DFT results

When Os on In's site in bixbyite In2O3 (Ia-3) (charge +1, spin 1, on the In site with 6 O at a mean 2.18 Å, about Ci symmetry, nucleus: In with 6 O at 2.11 to 2.22 Å, 3.83 Å from the atom with the most spin, mean of 2 alike) is calculated with r2SCAN on HSE06 geometries, the quadrupole coupling eQVzz/h of ¹¹⁵In is -134 MHz and the net spin on the atom (in its Voronoi cell) is 0.004 electrons.